## zirconium monosulfide [P-62m]
r2SCAN results
C33: 230.6 GPa
C44: 76.38 GPa
Hill-averaged Poisson ratio: 0.301
vL (polycrystal): 6.210 km s⁻¹
transverse wave speed cT in a polycrystalline solid: 3.314 km s⁻¹
Debye characteristic temperature from elastic data: 407.2 K

## HgSnSe [P3m1]
r2SCAN results
C33: 20.26 GPa
C44: 9.13 GPa
Hill-averaged Poisson ratio: 0.344
vL (polycrystal): 2.140 km s⁻¹
transverse wave speed cT in a polycrystalline solid: 1.044 km s⁻¹
Debye characteristic temperature from elastic data: 113.5 K

## AlSCl [R3m]
LDA results
C33: 40.63 GPa
C44: 8.18 GPa
Hill-averaged Poisson ratio: 0.269

## ScAgGe₂ [P4/nmm]
r2SCAN results
C33: 128.6 GPa
C44: 47.81 GPa
Hill-averaged Poisson ratio: 0.287
vL (polycrystal): 4.700 km s⁻¹
transverse wave speed cT in a polycrystalline solid: 2.569 km s⁻¹
Debye characteristic temperature from elastic data: 324.8 K

## Sr₂HFBr₂ [P-4m2]
PBEsol results
C33: 47.56 GPa
C44: 27.30 GPa
Hill-averaged Poisson ratio: 0.267
vL (polycrystal): 3.943 km s⁻¹
transverse wave speed cT in a polycrystalline solid: 2.222 km s⁻¹
Debye characteristic temperature from elastic data: 266.8 K

## CaSr₃Pd [I4mm]
PBEsol results
C33: 24.80 GPa
C44: 10.46 GPa
Hill-averaged Poisson ratio: 0.236
vL (polycrystal): 3.182 km s⁻¹
transverse wave speed cT in a polycrystalline solid: 1.871 km s⁻¹
Debye characteristic temperature from elastic data: 178.4 K

## Ca₂SeF₂ [P-3m1], in the unit cell of Ca₂SF₂
r2SCAN results
C33: 158.4 GPa
C44: 55.18 GPa
Hill-averaged Poisson ratio: 0.281
vL (polycrystal): 6.187 km s⁻¹
transverse wave speed cT in a polycrystalline solid: 3.417 km s⁻¹
Debye characteristic temperature from elastic data: 438.6 K

## LiGaGeSe₄ [I-4]
PBEsol results
C33: 47.35 GPa
C44: 26.96 GPa
Hill-averaged Poisson ratio: 0.259
vL (polycrystal): 3.304 km s⁻¹
transverse wave speed cT in a polycrystalline solid: 1.885 km s⁻¹
Debye characteristic temperature from elastic data: 215.6 K

## Lu₄ZrAg₅ [P4/mmm]
PBEsol results
C33: 112.9 GPa
C44: 44.85 GPa
Hill-averaged Poisson ratio: 0.346
vL (polycrystal): 3.527 km s⁻¹
transverse wave speed cT in a polycrystalline solid: 1.710 km s⁻¹
Debye characteristic temperature from elastic data: 207.1 K

## AGSe [P4₂/m], in the unit cell of AgAlSe₂
HSE06 results
C33: 38.74 GPa
C44: 1.47 GPa
Hill-averaged Poisson ratio: 0.270

## Hf₃SnS₇Se [P3m1]
r²SCAN+D3(BJ) results
C33: 35.14 GPa
C44: 9.91 GPa
Hill-averaged Poisson ratio: 0.222

## Rh₃Cu₂ [R-3m]
PBEsol results
C33: 396.9 GPa
C44: 95.35 GPa
Hill-averaged Poisson ratio: 0.292
vL (polycrystal): 5.844 km s⁻¹
transverse wave speed cT in a polycrystalline solid: 3.165 km s⁻¹
Debye characteristic temperature from elastic data: 449.5 K